Computed values

## TiNbGaC in P-6m2, No. 187
PBEsol results
enthalpy of formation: -0.76 eV/atom

## Nb3MoRu2 in Cmmm
PBEsol results
enthalpy of formation: -0.22 eV/atom

## Ti6V6MnCu2 in Fmmm
r2SCAN results
enthalpy of formation: -0.03 eV/atom

## Ca<sub>3</sub>MnGa<sub>3</sub>Ge<sub>2</sub> in P-62m, No. 189
MACE-MPA-0 (machine-learned potential) results
enthalpy of formation: -0.42 eV/atom

## Cu<sub>3</sub>Ag<sub>3</sub>O<sub>2</sub> in P1, No. 1
PBEsol results
enthalpy of formation: -0.11 eV/atom

## ordered AlAs<sub>0.5</sub>Sb<sub>0.5</sub> in I-42d, No. 122
HSE06 results
enthalpy of formation: -0.44 eV/atom

## Hf<sub>2</sub>PdNi<sub>3</sub>Al<sub>2</sub> in P3m1, No. 156
LDA results
remark: doubtful: it includes the strain energy of another functional's geometry
enthalpy of formation: -0.71 eV/atom

## Rb<sub>2</sub>CaZn<sub>2</sub>SeS<sub>3</sub> in Cm, No. 8
PBEsol results
enthalpy of formation: -1.26 eV/atom

## Ti4Zn2Al3Ga3 in Cm
LDA results
remark: doubtful: it includes the strain energy of another functional's geometry
enthalpy of formation: -0.46 eV/atom

## ZrTi<sub>5</sub> in P-62m, No. 189
r2SCAN results
enthalpy of formation: 0.03 eV/atom

## FrAgF<sub>5</sub> in C2/m, No. 12
HSE06 results
remark: doubtful: it includes the strain energy of another functional's geometry
enthalpy of formation: -1.41 eV/atom

## WIr<sub>5</sub>Al<sub>4</sub> in P4/mmm, No. 123
rev-vdW-DF2 results
remark: doubtful: it includes the strain energy of another functional's geometry
enthalpy of formation: -0.73 eV/atom